Calculated properties

## Mo(110), with half a layer of O in threefold hollows (2×1), surface Mo atom (bonded to O, H and 10 Mo, and to F of the adsorbate; 1.2 Å below the adsorbate-free surface's top heavy atom) beside reacted HF (split into F (on Mo) and H (on Mo)), coverage 0.89 per nm²
r2SCAN+rVV10 results
remark: other products may be lower
molybdenum–oxygen bond length: 1.98 angstrom
molybdenum–hydrogen bond length: 2.08 angstrom
minimum bond distance r_min(Mo–Mo): 2.63 angstrom
longest Mo–Mo bond: 3.20 angstrom
Mo–F bond length to the adsorbate: 2.29 angstrom